When a C atom (in C2H2; bonded to H and C, and to Si of the surface; one of 2 alike) of reacted C2H2 (inserted into a surface Si-Si bond) on Si(100)-(2×1):H,OH with one of each on every dimer and all OH along the same edge of the row (coverage 0.85 per nm²) is calculated with r2SCAN on r2SCAN+rVV10 geometries (remark: the surface is metastable, as it has a lower form; other products may be lower), the atoms-in-molecules (AIM) charge on C in the ground state is -0.73 e and the highest minus lowest initial-state C 1s core-level shift (CLS) among like atoms is 0.10 eV.
When a surface P atom (bonded to 3 In, and to N of the adsorbate; 0.3 Å below the adsorbate-free surface's top heavy atom) beside reacted Sn(NMe2)4 (split into C6H18N3Sn (on In) and C2H6N (on P)) on bare InP(110) (coverage 0.68 per nm²) is calculated with r2SCAN on r2SCAN+rVV10 geometries (remark: other products may be lower), the atoms-in-molecules (AIM) charge on P in the ground state is 0.10 e and the Bader atomic charge q(P) in the core-hole final state, hole charge counted is -0.12 e.
When Be_In in bixbyite indium(III) oxide (space group Ia3̄, No. 206) (charge +1, spin 1, on the In site with 6 O at a mean 2.19 Å, about C1 symmetry, nucleus: In with 6 O at 2.12 to 2.27 Å, 2.23 Å from the atom with the most spin) is calculated with HSE (remark: a lower, rearranged state exists), the indium-115 quadrupole coupling constant eQV_zz/h is 130 MHz, the η_EFG is 0.61, the integrated spin magnetization in the atom's Voronoi volume is -0.006 electrons, the Ns↑ − Ns↓ in the atom's PAW sphere is -0.003 electrons, the local p-channel spin population (PAW-sphere projection) is -0.006 electrons and the d-projected spin magnetization within the atom's PAW sphere is -0.001 electrons.
When S at the Mo(110)/TaN(0001) coincidence interface with Ta-terminated WC-type TaN (one solute atom per 1.05 nm², matched at 15:14 surface cells, rotated by 0.4°, TaN strained by 1.4% and -0.7%) is calculated with r²SCAN (remark: not checked against measurements; an idealized interface, with no sites tried inside the TaN), the E_seg,min (from a bulk Mo substitutional site, negative if bound) is -0.80 eV.
When the etch step (*N)SiCl3 + Cl2(g) → *NCl + SiCl4(g) (Cl2 breaking the last Si-N back bond; once the site has reacted with 2 HCl) on β-Si3N4(0001) with 6.0 Cl and 6.0 NH per nm² (1.50 nm² cell) is calculated with transition-state theory on HSE06-D3(BJ)//r2SCAN+rVV10 with a CCSD(T) cluster correction (remark: r2SCAN+rVV10 missed its lab check on barriers; a lower path may exist; includes the strain of a crowded layer), the base-10 logarithm of the reaction rate in s⁻¹ per unoccupied site, starting from the gaseous reactant at 1 Torr and 25 °C is -39.0, the base-10 logarithm of the reaction rate in s⁻¹ per unoccupied site, starting from the gaseous reactant at 1 Torr and 250 °C is -21.3, the base-10 logarithm of the reaction rate in s⁻¹ per unoccupied site, starting from the gaseous reactant at 1 Torr and 600 °C is -11.7, the log10 of the rate constant in s⁻¹ for passage from the adsorbed state through the TS at 25 °C is -32.8 and the log10 of the rate constant in s⁻¹ for passage from the adsorbed state through the TS at 250 °C is -13.8.
We ran LC-ωPBE-D3(BJ)/SMD//B3LYP-D4 on the aqueous cleavage of the Si-N bond of SiF3-NHSiH3 (a cluster model of silicon nitride) by F⁻ (4 further explicit waters, etchant at 1 mol/L, associative path) (remark: this method missed its lab check) and found that its Gibbs free energy of the third intermediate (adduct) relative to the separated reactants at 25 °C is -53.9 kJ mol⁻¹, its Gibbs free energy change at 25 °C on going from the separated reactants to transition state 4 (breaking of the Si-N bond) is -29.0 kJ mol⁻¹ and its relative free energy of the product complex (PC) at 25 °C, with the sum of the isolated reactants set to zero is -45.0 kJ mol⁻¹.
When an O atom (bonded to 3 In; 2.94 Å from the defect) at an O vacancy with one H 2.5 Å away (charge -1; as H on metal; the missing O was bonded to 2 In, 1 Ga and 1 Zn; the metals nearest to the vacant site are In at 1.8 Å, In at 1.9 Å, In at 2.7 Å, In at 3.3 Å and Ga at 3.6 Å) in amorphous mixed oxide of indium, gallium and zinc in the atomic proportions 5:1:3 is calculated with r²SCAN (remark: such values missed their lab check; a learned potential made the glass; it may ionize in a larger cell; metals trap two of the electrons, and in HSE06 such forms are almost never as stable as charge +1), the NQCC C_Q for ¹⁷O is 5.50 MHz and the quadrupolar asymmetry is 0.82.
We ran HISS + transition-state theory with r2SCAN prefactors on H interstitial in an amorphous In-Zn mixed oxide (In:Zn = 1:1 by moles of metal) (remark: a learned potential made the glass; the activation energy is too high, to judge by measurements) and found that its σEa of the defect diffusion coefficient over samples, charge +1, 100 to 400 °C is 0.10 eV.